Simulation summary

DFT (r2SCAN) predicts that cubic VFe₂Al [Fm3̄m] (-1% (001) biaxial strain) has a lowest optical phonon frequency at Γ (imaginary shown as negative) of 257.2 cm^-1.
PET-OMat-S (machine-learned potential) gives HfTiRuCo [P4mm] a lowest optical phonon frequency at Γ (imaginary shown as negative) of 110.9 cm^-1.
MACE-MPA-0 (machine-learned potential) predicts that AgAuIn8 [C222] has a lowest optical phonon frequency at Γ (imaginary shown as negative) of 29.25 cm^-1.
SevenNet-0 (machine-learned potential) gives hexagonal SnMg₂F₆ [P6̄2m] a lowest optical phonon frequency at Γ (imaginary shown as negative) of 84.46 cm^-1.
DFT (PBEsol) gives tetragonal ScPd₆Te [P4/mmm] a lowest optical phonon frequency at Γ (imaginary shown as negative) of 68.22 cm^-1.
MACE-MPA-0 (machine-learned potential) predicts that rhombohedral Ti₂V₂C₃ [R3m] has a lowest optical phonon frequency at Γ (imaginary shown as negative) of 105.0 cm^-1.
HSE12s gives cubic VRuFeIn [F4̄3m] a lowest optical phonon frequency at Γ (imaginary shown as negative) of 192.3 cm^-1.
DFT (PBEsol) predicts that MoMnFeGa [F-43m] has a lowest optical phonon frequency at Γ (imaginary shown as negative) of 168.7 cm^-1.
DFT (PBEsol) predicts that Re3Ge [Pm-3n] has a lowest optical phonon frequency at Γ (imaginary shown as negative) of -64.48 cm^-1.
SevenNet-0 (machine-learned potential) predicts that Li6PO5I [F-43m] has a lowest optical phonon frequency at Γ (imaginary shown as negative) of 120.2 cm^-1.
rigid-ion Morse (force field) gives tetragonal CaTiO₃ perovskite (+0.75% [110] uniaxial strain) a lowest optical phonon frequency at Γ (imaginary shown as negative) of -96.93 cm^-1.
PET-OMat-S (machine-learned potential) gives tetragonal SrPtSn₃ [I4mm] a lowest optical phonon frequency at Γ (imaginary shown as negative) of 50.29 cm^-1.